Calculated properties

According to HSE06, SnSTe(110) surface (Imma) (11.1-Å-thick slab) (remark: doubtful: it includes the strain energy of another functional's geometry) has a surface energy per unit area of 0.13 J m⁻².
At the PBEsol level, SnCdPbS3(11-20) surface (P3m1) (4.0-Å-thick slab) shows a surface energy per unit area of 0.20 J m⁻².
According to PET-MAD-S 1.6 (machine-learned potential), AuCa2Sr(110) surface (P4mm) (5.3-Å-thick slab) has a surface energy per unit area of 0.52 J m⁻².
According to MS-B86bl, the (001) surface of ZrS2 (Fd-3m) (7.7 Å film) (remark: doubtful: it includes the strain energy of another functional's geometry) has a surface energy per unit area of 0.41 J m⁻².